Sc₃Te₂S₂ [#12] was studied in r2SCAN, where its volume per atom equals 23.8 Å^3/atom. Within LDA, chalcopyrite MgSiAs₂ [#122] is found to have a volume per atom of 22.9 Å^3/atom.